At the HSE06 hybrid DFT level, Y$_{2}$AlBN$_{4}$ in I-4, tetragonal shows a magnetization M of 0.00 μ_B/atom.
According to r2SCAN meta-GGA, CeRh2As in Pnma has a cell volume per atom of 17.9 Å³ per atom.
At the r2SCAN meta-GGA level, Ti$_{4}$MoB$_{2}$HTe in P4/mbm, tetragonal shows an area fraction of {001} facets in the Wulff shape of 56 %.
At the r2SCAN meta-GGA level, PdAuPbP$_{2}$ in Cmcm, orthorhombic shows a rigidity modulus of 23 GPa and an E-modulus of 64 GPa.
According to DD-r2SCANH with spin-orbit coupling, BaSr2Nb6F20 in Cc has a smallest vertical gap relative to the band gap E$_{g}$, both from DD-r2SCANH of 0.00 eV.
According to r2SCAN+rVV10, silver antimony sulfide in Pnma, orthorhombic has a magnetization M of 0.00 μ_B/atom.
At the r2SCAN+rVV10 level, Cs2K2MgIn2As4 in Pccm shows a ΔE$_{f}$ of -0.66 eV per atom.
According to r2SCAN meta-GGA, Hf$_{6}$N$_{5}$ in C2/m, monoclinic has a ΔE$_{f}$ of -1.74 eV per atom.
At the r2SCAN meta-GGA level, TaRh3Al2 in P4/mmm shows an incompressibility of 232 GPa.
At the r2SCAN meta-GGA level, LaFe$_{3}$Si$_{2}$ in P6/mmm, hexagonal shows a ΔE$_{f}$ of -0.30 eV per atom.
According to r2SCAN meta-GGA, a (103)-oriented AcNi$_{2}$Sb$_{2}$ surface in P4/nmm, tetragonal (spin polarization neglected) has a WF of 3.82 eV.
According to r2SCAN meta-GGA, ZrPtAu in P-4m2, tetragonal has a rigidity modulus of 68 GPa and an E-modulus of 182 GPa.
According to r2SCAN meta-GGA, NaSr$_{6}$O$_{6}$(O$_{2}$) in P2$_{1}$/m, monoclinic has a ΔE$_{f}$ of -2.53 eV per atom.
According to r2SCAN meta-GGA, a (102)-oriented TaPt$_{2}$ surface in Pnma, orthorhombic has a WF of 4.36 eV.
At the r2SCAN meta-GGA level, HgBe$_{4}$Te$_{5}$ in C2, monoclinic shows an incompressibility of 55 GPa.
According to r2SCAN meta-GGA, Nd3SbSe3 in R3c (remark: 4f moments left out) has a magnetization M of 0.00 μ_B/atom.
According to r2SCAN meta-GGA, YScZrPbB$_{3}$N in P-6m2, hexagonal has a magnetization M of 0.00 μ_B/atom.
At the r2SCAN meta-GGA level, a (110)-oriented β-NiGa surface (slab: large) shows a r2SCAN-calculated carbon adsorption energy ΔE_C of 3.07 eV, an adsorption energy of CH$_{3}$ calculated with the r²SCAN functional of 1.08 eV and a ΔE(C*) − ΔE(CH$_{3}$*) computed with r2SCAN of 1.99 eV.
At the r2SCAN meta-GGA level, the neutral V$_{Ga}$ defect in MgRh$_{3}$Ga$_{2}$ in P-3m1, trigonal (gallium chemical potential at its upper limit) shows an E$_{form}$ of 3.54 eV.
At the r2SCAN meta-GGA level, CaOs2Ge2 in I4/mmm shows a rigidity modulus of 59 GPa and an E-modulus of 155 GPa.
At the r2SCAN meta-GGA level, Hf$_{6}$Hg$_{4}$C$_{5}$ in P-3m1, trigonal shows a crystallographic density D$_{x}$ of 13.44 g/cc, an energy above the convex hull of competing phases of 24 meV per atom, a cohesion energy of 5.96 eV per atom and an electronic DOS g(E$_{F}$) of 0.35 per eV per atom.
At the r2SCAN meta-GGA level, Mo4Ga2C3 in P-6m2 shows a magnetization M of 0.00 μ_B/atom.
At the r2SCAN meta-GGA level, a (111)-oriented LiBa$_{4}$Ni surface in F-43m, cubic shows an E$_{surf}$ of 0.32 J/m².
According to r2SCAN meta-GGA, bismuth dioxide in P2$_{1}$, monoclinic has an incompressibility of 88 GPa.